Simulation summary

HSE06 run on zinc-blende SiC, complex formed by a substitutional B impurity at the C site and a substitutional B impurity at the C site, in its lowest form at each charge (remark: a charge isn't stable at this strain; not checked against measurements) finished: charge transition level ε(+1/0) relative to the VBM at +2% biaxial strain in the (001) plane, most favorable defect orientation = -0.038 eV, (+1/0) charge transition level above the VBM at -1% strain under uniaxial stress along [110], most favorable defect orientation = -0.027 eV
HSE06 run on bixbyite In2O3, O monovacancy, in its lowest form at each charge (remark: the supercell may bias an open shell's anisotropy; a charge isn't stable at this strain; not checked against measurements) finished: charge transition level ε(+2/+1) relative to the VBM at +2% biaxial strain in the (001) plane, most favorable defect orientation = 2.489 eV